DFT results

Within PBEsol (partly with r²SCAN force constants) + T-matrix and Boltzmann transport, Mg on Al's site in alpha-Al2O3 in R-3c (charge -1, no free-carrier scattering, 1e20 defects/cm³) (remark: the same calculation in r2SCAN missed its lab check on dopants that give free carriers; the defect's scattering is probably a little low) is found to have a lattice thermal conductivity perpendicular to the c axis at 300 K of 34.9 W m-1 K-1 and a lattice thermal conductivity along the c axis at 300 K of 35.6 W m-1 K-1.
Substitutional Y on the In site (Y_{In}) in indium gallium zinc oxide in R3m (ordered model, charge q = 0, n_def = 1×10²⁰ cm⁻³) was studied in HSE06 (partly with r²SCAN force constants) + T-matrix and Boltzmann transport (remark: the same calculation in r2SCAN missed its lab check; the real, disordered material conducts heat much less well), where its lattice thermal conductivity perpendicular to the c axis at 300 K equals 27.5 W m-1 K-1 and its lattice thermal conductivity along the c axis at 300 K equals 19.3 W m-1 K-1.
Substitutional As on the Zn site (As_{Zn}) in wurtzite zinc oxide (charge +3, defect conc. 1E20 cm-3, w/o free-carrier scattering) was studied in HSE06 (partly with r²SCAN force constants) + T-matrix and Boltzmann transport (remark: the same calculation in r2SCAN missed its lab check on dopants that give free carriers; the defect's scattering is probably a little low), where its lattice thermal conductivity perpendicular to the c axis at 300 K equals 28.1 W m-1 K-1 and its lattice thermal conductivity along the c axis at 300 K equals 27.2 W m-1 K-1.
Zn on Ga's site in zinc-blende GaAs in F-43m (charge -1, no free-carrier scattering, 1e20 defects/cm³) was studied in r²SCAN + T-matrix and Boltzmann transport (remark: this method missed its lab check on dopants that give free carriers; the defect's scattering is probably a little low; the change in the bonds probably reaches beyond the atoms calculated), where its κ_lat at 300 K with the defect modeled as a pure force-constant perturbation equals 38.0 W m-1 K-1.
Substitutional Fe on the In site (Fe_{In}) in cubic indium oxide (In site with S6 symmetry, neutral charge state, 5 unpaired electrons, defect concentration 1×10²⁰ cm⁻³) was studied in r²SCAN + T-matrix and Boltzmann transport (remark: this method missed its lab check; leaves out scattering by the defect's spin or reorientation), where its lattice thermal conductivity κ_L at 300 K in the mass-only approximation for defect scattering equals 13.1 W m-1 K-1 and its κ_lat at 300 K with the defect modeled as a pure force-constant perturbation equals 13.2 W m-1 K-1.
Substitutional S on the O site (S_{O}) in rutile germanium dioxide (neutral defect, directionally averaged) was studied in HSE06 (partly with r²SCAN force constants) + T-matrix and Boltzmann transport (remark: the same calculation in r2SCAN missed its lab check), where its lattice thermal conductivity (LTC) with 1 × 10^17 defects/cm^3 at T = 300 K equals 52.4 W m-1 K-1, its lattice thermal conductivity at 300 K for a defect concentration of 1 × 10¹⁸ cm⁻³ equals 52.3 W m-1 K-1, its κ_ph (T = 300 K, n_def = 1 × 10¹⁹ cm⁻³) equals 50.7 W m-1 K-1, its phonon thermal conductivity at 300 K and a defect density of 1 × 10²⁰ cm⁻³ equals 41.7 W m-1 K-1 and its lattice thermal conductivity at 300 K for a defect concentration of 1 × 10²¹ cm⁻³ equals 21.5 W m-1 K-1.
Within PBEsol (partly with r²SCAN force constants) + T-matrix and Boltzmann transport, substitutional Nb on the C site (Nb_{C}) in 3C-silicon carbide (defect charge +1, Nb in a relaxed off-site position, scattering by free carriers excluded, 1e20 defects per cm³) (remark: the same calculation in r2SCAN missed its lab check on dopants that give free carriers; the defect's scattering is probably a little low; may not be converged in the phonon mesh; from a small supercell, whose images affect the defect strongly) is found to have a κ_L (300 K, boundary MFP 20 nm) of 25.1 W m-1 K-1, a κ_L (300 K, boundary MFP 100 nm) of 46.5 W m-1 K-1 and a κ_L (300 K, boundary MFP 1000 nm) of 67.7 W m-1 K-1.
Substitutional Na on the Mg site (Na_{Mg}) in B1 magnesium oxide (charge -1, defect conc. 1E20 cm-3, w/o free-carrier scattering) was studied in r²SCAN + T-matrix and Boltzmann transport (remark: this method missed its lab check on dopants that give free carriers; the defect's scattering is probably a little low), where its κ_lat at 300 K with the defect modeled as a pure force-constant perturbation equals 49.9 W m-1 K-1.